La2Ni4AgP3 (P-4m2, No. 115), V_Ni^0 center (site 1 of 3), 30 atoms/cell by DFT-HSE06 → DOS within ~0.4 eV of EF 0.327 states/eV per atom
NbW2MoS8 (Pmm2, No. 25), Ta_W center (site 2 of 2), 1 of 4 replaced by DFT-PBEsol → DOS within ~0.4 eV of EF 0.422 states/eV per atom
MnGa2SbO8 (Cmmm, No. 65), In_Ga center, 1 of 4 replaced by HISS (remark: doubtful: the cells may differ in a second way, such as a distortion that only some of them made, so their differences needn't come from the stated change) → DOS within ~0.4 eV of EF 0.000 states/eV per atom, maximum local spin moment 2.781 μB
Sc2NO (R-3m, No. 166) by DFT-PBEsol → DOS within ~0.4 eV of EF 0.251 states/eV per atom
SnGe (Cm, No. 8), Li_i^0 center, 36 atoms/cell by DFT-HSE06 → DOS within ~0.4 eV of EF 0.122 states/eV per atom
VMo4Ge3 (C2/c), neutral Mo vacancy, 32-atom cell by HSE03 → DOS within ~0.4 eV of EF 0.512 states/eV per atom
Ta5Ga2C3 (R-3m, No. 166), Cl_C center (site 2 of 2), 16.7% Cl doping by r²SCAN+SOC → DOS within ~0.4 eV of EF 0.339 states/eV per atom
Zr3O (P6322, No. 182), Pd_Zr center, 1 of 18 replaced by DFT-PBEsol → DOS within ~0.4 eV of EF 0.704 states/eV per atom
V3Mo (Fm-3m) by r²SCAN+D3(BJ) → DOS within ~0.4 eV of EF 1.330 states/eV per atom
MgLaRh4 (F-43m, No. 216) by LAK → DOS within ~0.4 eV of EF 0.884 states/eV per atom
Sc3Cu2Zn3 (P-62m, No. 189), He_i^0 center, 24 atoms/cell by HSE12 → DOS within ~0.4 eV of EF 0.477 states/eV per atom
Sc2PBi (R3m, No. 160) by DFT-r2SCAN → DOS within ~0.4 eV of EF 0.658 states/eV per atom
Ir5Ni (P4/mmm, No. 123) by DFT-PBEsol → DOS within ~0.4 eV of EF 1.105 states/eV per atom
Sr2PdNiAs4 (Pm, No. 6), Pt_Pd center, 1 of 4 replaced by DFT-HSE06 → DOS within ~0.4 eV of EF 0.299 states/eV per atom
Ti2AlN (P63/mmc, No. 194), Mg_Al center, 1 of 8 replaced by HSE12 → DOS within ~0.4 eV of EF 0.303 states/eV per atom
Zr6CoSn2 (P-62m, No. 189), Hf_Zr center (13-fold site), 1 of 18 replaced by DFT (LDA) → DOS within ~0.4 eV of EF 1.072 states/eV per atom
TiZnIn2 (P4/mmm), Cu substituting for Zn, 1 in 8 by HSEsol → DOS within ~0.4 eV of EF 0.265 states/eV per atom
AlB2-type MgB2, Be_Mg center, 1 of 24 replaced by optB86b-vdW → DOS within ~0.4 eV of EF 0.216 states/eV per atom
RuIrO4 (I41md), neutral H interstitial, 24-atom cell by DFT-r2SCAN → DOS within ~0.4 eV of EF 0.434 states/eV per atom
CaZnSn (F-43m, No. 216) by DFT (LDA) → DOS within ~0.4 eV of EF 0.141 states/eV per atom
LaGaAl (P63/mmc, No. 194), In_Al center, 1 of 8 replaced by DFT-PBEsol → DOS within ~0.4 eV of EF 0.681 states/eV per atom
ZrPtGa (P-62c, No. 190) by DFT-PBEsol → DOS within ~0.4 eV of EF 0.404 states/eV per atom
NbIrNi4 (F-43m, No. 216), V_Nb^0 center, 24 atoms/cell by DFT-r2SCAN → DOS within ~0.4 eV of EF 1.112 states/eV per atom, spin polarization ratio near the Fermi energy -40.22 %, net μ_spin per cell 8.11 μB, maximum local spin moment 0.527 μB
Au3Ag2In3 (C2/m, No. 12) by OFR2 → DOS within ~0.4 eV of EF 0.308 states/eV per atom
MgLaCuGa2 (I-4m2, No. 119) by DFT-PBEsol → DOS within ~0.4 eV of EF 0.533 states/eV per atom
Ag4Cu3Pd3 (Cmmm, No. 65) by OFR2 → DOS within ~0.4 eV of EF 0.343 states/eV per atom
ScPdAuZn (F-43m), neutral Pd-on-Zn antisite, 32-atom cell by r²SCAN+SOC → DOS within ~0.4 eV of EF 0.461 states/eV per atom
Ca3Mg3In8 (C2/m, No. 12) by DFT-PBEsol → DOS within ~0.4 eV of EF 0.355 states/eV per atom
MgYPd5P2 (P4/mmm, No. 123), V_Pd^0 center (14-fold site), 36 atoms/cell by HISS → DOS within ~0.4 eV of EF 0.184 states/eV per atom
PtAgCu2Al6 (Cm, No. 8) by DFT-PBEsol → DOS within ~0.4 eV of EF 0.272 states/eV per atom
SrHgSn (Cmc21, No. 36), Na_Sr center, 1 of 8 replaced by DFT-r2SCAN → DOS within ~0.4 eV of EF 0.169 states/eV per atom
Sc8SiAs3Te4 (R-3m, No. 166), V_As^0 center, 32 atoms/cell by DFT-r2SCAN → DOS within ~0.4 eV of EF 0.450 states/eV per atom